First-principles data

compound & symmetry & system & method & result \\
\hline
AgMg2GaTe4 & I-42m, no. 121 & - & AFQMC on the volume (with the RPA's size correction) & bulk modulus K calculated with AFQMC 41.2 GPa; V_AFQMC 31.83 Å³/atom; ΔV/V (AFQMC − DFT) -1.3 % \\
Cd2ZnSe3 & Cmc2_1, no. 36 & (110)-oriented surface & r2SCAN+rVV10 & surface formation energy 0.5 J m-2 \\